{"formula": "rhombohedral VAuS2", "sg": "R-3m", "xc": "r2SCAN", "computed band gap in the presence of spin-orbit coupling [eV]": 0.00}
{"formula": "monoclinic PuNiKSe3", "sg": "P21/m", "xc": "r2SCAN+rVV10", "computed band gap in the presence of spin-orbit coupling [eV]": 0.00}
{"formula": "K4SrU3O12", "sg": "Im-3m", "xc": "HSE06", "computed band gap in the presence of spin-orbit coupling [eV]": 3.23}
{"formula": "hexagonal Nb4InS8", "sg": "P63/mmc", "xc": "HSE06", "computed band gap in the presence of spin-orbit coupling [eV]": 0.00}